Calculated properties

Calculations on InAlP2 (P-4m2) with Ge on 12.5% of the In sites (1.4×10²¹ cm⁻³) (ordered alloy, periodic array of neutral dopants, at the undoped r2SCAN lattice, no spin-orbit coupling) with HSE06 on r²SCAN geometries (remark: not checked against measurements) yield a spin magnetic moment per dopant atom of 1 μ_B, a magnetic moment of the germanium atom of 0.16 μ_B and a magnetic moment on the neighbours of Ge of 0.28 μ_B. With r²SCAN on r²SCAN+rVV10 geometries, we obtain for P-3m1 HfS₂ doped with 6.2×10^20 cm^-3 Nb on Hf sites (4.17% substitution) (bulk layered crystal, periodic array of neutral dopants, at the undoped r2SCAN+rVV10 lattice, site symmetry 2/m, no spin-orbit coupling) (remark: not checked against measurements; another form is close in energy, and other methods may prefer it) a spin magnetic moment per dopant atom of 1 μ_B, a magnetic moment of the niobium atom of 0.61 μ_B and a magnetic moment on the neighbours of Nb of 0.02 μ_B. With HSE06 on r²SCAN geometries, we obtain for substitutionally Ce-doped MgZnO₂ (Pmc21, 6.25% of Zn sites, 1.3×10²¹ cm⁻³) (ordered alloy phase, periodic dopants in the neutral charge state, undoped r2SCAN lattice vectors, spin-orbit effects omitted) (remark: not checked against measurements; unreliable, as the coarse k-mesh may polarize the carriers falsely) a spin magnetic moment per dopant atom of 1.03 μ_B, a magnetic moment of the cerium atom of 0.93 μ_B and a magnetic moment on the neighbours of Ce of -0.03 μ_B. Calculations on manganese-doped 4H-SiC (P6_3mc) containing 1.3×10²¹ cm⁻³ of substitutional Mn_Si (2.78% of that sublattice) (periodic supercell, dopant charge state q = 0, k site next to 4 C, undoped r2SCAN cell parameters, site point group 3m, SOC not included) with r2SCAN meta-GGA (remark: not checked against measurements; another form is close in energy, and other methods may prefer it) yield a spin magnetic moment per dopant atom of 3 μ_B, a magnetic moment of the manganese atom of 2.99 μ_B and a magnetic moment on the neighbours of Mn of -0.25 μ_B.